Task: estimate the r2SCAN result for an As-for-Hf substitution (As_Hf) in HZO in Cmmm.
Answer: minimum As–O interatomic distance in charge state +1 1.89 angstrom, off-center displacement of As (charge state +1) 0.00 angstrom, minimum As–O interatomic distance in charge state -1 1.93 angstrom and off-center displacement of As (charge state -1) 0.27 angstrom

Task: estimate the HSE06 result for an As-for-O substitution (As_O) in t-zirconia.
Answer: minimum As–O interatomic distance in charge state +7 1.77 angstrom, off-center displacement of As (charge state +7) 1.67 angstrom, minimum As–O interatomic distance in charge state +5 1.76 angstrom, off-center displacement of As (charge state +5) 1.66 angstrom, minimum As–O interatomic distance in charge state +1 1.91 angstrom and off-center displacement of As (charge state +1) 0.44 angstrom

Q: What does r2SCAN give for an interstitial As atom (Asᵢ) in α-alumina in R3̄c (remark: the guest may have taken a host atom's site)?
A: The minimum As–O interatomic distance in charge state +5 is 1.76 angstrom and the minimum As–Al interatomic distance in charge state -3 is 2.14 angstrom.